Simulation summary

F5GeV in No. 15
functional: hybrid DFT (HSE06)
theoretical band gap: 3.08 eV

LaO6OsTi in No. 149
functional: hybrid DFT (HSE06)
theoretical band gap: 2.77 eV